First-principles data

crystal	system	functional	remark	E_form (ref. Ni(s), HCl(g), H2(g)) [eV]	weakening of adsorption relative to the clean surface (positive if weaker) [eV]
NiCl adsorbed on Ni-terminated δ-Ni2Si(100) (axes b < a < c) precovered with 11.5 H per nm²	1.05 nm² cell	RPBE//rev-vdW-DF2	the same calculation in rev-vdW-DF2 missed its lab check on clean surfaces	-0.61	0.41